DFT results

harmonic transition-state theory on r2SCAN+rVV10//rev-vdW-DF2 run on dissociation of adsorbed CH3Cl into adsorbed CH3 and Cl on Rh(100) (remark: the same calculation in rev-vdW-DF2 missed its lab check on barriers) finished: log₁₀ of the forward rate constant kf (s⁻¹) at 200 °C = 7.0, log₁₀ of the forward rate constant kf (s⁻¹) at 300 °C = 8.1, log₁₀ of the forward rate constant kf (s⁻¹) at 400 °C = 8.9, log10 of the reverse rate constant in s⁻¹ at 300 °C, per site at unit coverages = -7.5, log10 of the probability of reaction per surface impingement from the gas at 300 °C = -0.4
harmonic transition-state theory on r2SCAN+rVV10//rev-vdW-DF2 run on elementary step Si2Cl6* → SiCl2SiCl3* + Cl* on the Ni/Si-terminated NiSi(111) surface precovered by 0.6 iPr-dad nm⁻², 1.54 nm² cell, iPr-dad: 1,4-diisopropyl-1,4-diazabutadiene (remark: the same calculation in rev-vdW-DF2 missed its lab check on clean surfaces' barriers; may be too fast, as any rise to the separated fragments isn't counted) finished: log₁₀ of the forward rate constant kf (s⁻¹) at 200 °C = 6.1, log₁₀ of the forward rate constant kf (s⁻¹) at 300 °C = 7.3, log₁₀ of the forward rate constant kf (s⁻¹) at 400 °C = 8.1, log10(reaction probability per collision from the gas) at 300 °C, site blocking by the layer ignored = -4.2
harmonic transition-state theory on RPBE//rev-vdW-DF2 run on SiH3N(CH3)2* → SiH2N(CH3)2* + H* step on Si-terminated t-MoSi2(112) at a (CH3)3CN precoverage of 2.4 nm⁻², 1.65 nm² cell (remark: may be too fast, as any rise to the separated fragments isn't counted; the reactant is unbound in this method, so this means little) finished: log₁₀ of the forward rate constant kf (s⁻¹) at 200 °C = -8.9, log₁₀ of the forward rate constant kf (s⁻¹) at 300 °C = -5.5, log₁₀ of the forward rate constant kf (s⁻¹) at 400 °C = -3.1
harmonic transition-state theory on r2SCAN+rVV10//rev-vdW-DF2 run on H abstraction from adsorbed AlH2(N(CH3)3), giving AlH(N(CH3)3)* + H*, on Al/Ru-terminated RuAl(110) (remark: the same calculation in rev-vdW-DF2 missed its lab check on barriers; the slab's lower magnetic state isn't used) finished: log₁₀ of the forward rate constant kf (s⁻¹) at 200 °C = 13.0, log₁₀ of the forward rate constant kf (s⁻¹) at 300 °C = 13.1, log₁₀ of the forward rate constant kf (s⁻¹) at 400 °C = 13.1, log10 of the reverse rate constant in s⁻¹ at 300 °C, per site at unit coverages = 12.4
harmonic transition-state theory on rev-vdW-DF2 run on SiBrI* scission to SiI* + Br* on Si-terminated ZrSi2 (021) (axis convention c < a < b) (remark: this method missed its lab check on barriers) finished: log₁₀ of the forward rate constant kf (s⁻¹) at 200 °C = 11.3, log₁₀ of the forward rate constant kf (s⁻¹) at 300 °C = 11.5, log₁₀ of the forward rate constant kf (s⁻¹) at 400 °C = 11.6, log10 of the reverse rate constant in s⁻¹ at 300 °C, per site at unit coverages = 3.2
harmonic transition-state theory on rev-vdW-DF2 run on dissociation of adsorbed N2H4 into 2 adsorbed NH2 on Mo(321) at a F precoverage of 10.8 nm⁻², 1.11 nm² cell (remark: this method missed its lab check on clean surfaces' barriers; the layer rearranges into a higher form than its reference, and a lower one may exist) finished: log₁₀ of the forward rate constant kf (s⁻¹) at 200 °C = 6.2, log₁₀ of the forward rate constant kf (s⁻¹) at 300 °C = 7.4, log₁₀ of the forward rate constant kf (s⁻¹) at 400 °C = 8.3
harmonic transition-state theory on optB88-vdW//rev-vdW-DF2 run on the reaction HCHO* → CH2* + O* on Ru(0001) precovered with 1.3 cod per nm², 1.59 nm² cell, cod: 1,5-cyclooctadiene (remark: the same calculation in rev-vdW-DF2 missed its lab check on clean surfaces' barriers) finished: log₁₀ of the forward rate constant kf (s⁻¹) at 200 °C = 4.0, log₁₀ of the forward rate constant kf (s⁻¹) at 300 °C = 5.6, log₁₀ of the forward rate constant kf (s⁻¹) at 400 °C = 6.8, log10 of the reverse rate constant in s⁻¹ at 300 °C, per site at unit coverages = -4.0
harmonic transition-state theory on RPBE//rev-vdW-DF2 run on splitting of CH2CCHCCH* into CH2CCH* and CHC* on the NiAl(100) surface with aluminum as the outermost layer finished: log₁₀ of the forward rate constant kf (s⁻¹) at 200 °C = -2.3, log₁₀ of the forward rate constant kf (s⁻¹) at 300 °C = 0.4, log₁₀ of the forward rate constant kf (s⁻¹) at 400 °C = 2.4, log10 of the reverse rate constant in s⁻¹ at 300 °C, per site at unit coverages = -1.1, log10 of the probability of reaction per surface impingement from the gas at 300 °C = 0.0